Simulation summary

According to DFT (r2SCAN), tetragonal Al2WO6 (space group P42/mnm) has a bulk modulus of 241 GPa.